Simulation summary

Crystal	Symmetry	System	Functional	Result
Fe3Al2Ge	P-3m1	-	WC	mean density of states in a window of roughly ±0.2 eV centred on EF 0.932 states/eV per atom; electron spin polarization in an energy window around EF -44.50 %; maximum spin magnetic moment on a single atom 0.405 μ_B
BS	Fmm2	-	rev-vdW-DF2	atomic volume 13.7 A^3/atom
CdSiP2	I-42d	+0.5% uniaxial strain along [100]	r²SCAN	lowest zone-center optical phonon frequency (negative if imaginary) 69.44 cm⁻¹
OsHI6	C2/m	at 2 GPa	r2SCAN+D3(BJ)	atomic volume 29.0 A^3/atom